Computed values

With r²SCAN+rVV10, we obtain for Cl-covered 4H-SiC(11-20) (bare starting surface, 18.6 Cl nm⁻²) (lateral cell area of 1.07 nm²) (remark: a rebuilt layer, which a real surface needn't reach; from a provisional projection) an average C-Si back-bond ICOHP before surface modification (bonds that stay intact, surface C that receives 1 added Cl) of -8.28 eV and a back-bond strength as mean ICOHP after modification, intact C–Si bonds of surface C bonded to 1 added Cl of -7.10 eV.